First-principles data

r²SCAN+rVV10 run on La4AgTe3 (P2/c, #13) finished: volume = 33 Å³/atom
DFT-r2SCAN run on Na2VO3 (Pnma, #62) (remark: the magnetic order is undecided) finished: net magnetic moment = 0.2 μB/atom
B3LYP run on CuAlGeSe4 (I-4, #82) finished: formation energy = -0.6 eV/atom
DFT-r2SCAN run on Hf3SnO8 (P1, #1), (110) facet, on: cation (remark: with the NH3 split) finished: adsorption energy of NH3 on a metal or metalloid ion = -1.77 eV
DFT-HSE06 run on Hf(CN2)2 (Pbcn, #60) finished: calculated band gap = 4.1 eV
RPBE run on TaWB (Cmcm, #63) finished: adsorption energy of CO by RPBE = -1.093 eV
DFT-HSE06 run on Gd3Y13O24 (P1, #1) finished: calculated least direct gap = 5.54 eV, calculated band gap with spin-orbit coupling = 5.50 eV
DFT-r2SCAN run on FeCo3Ni3 (R3, #146) finished: formation energy = 0.0 eV/atom
DFT-r2SCAN run on Cu3GaS4 (I-42m, #121), (102) facet finished: work function = 5.8 eV
r²SCAN+rVV10 run on MgZr3N4 (I4/mmm, #139) finished: bulk modulus = 244 GPa
DFT-r2SCAN run on VRu15 (P-6m2, #187), no spin finished: density = 12.08 g/cm³, cohesive energy = 6.24 eV/atom, states at Fermi level = 0.743 per eV per atom
r²SCAN+rVV10 run on YScAl (Cmcm, #63), (001) facet finished: work function = 3.5 eV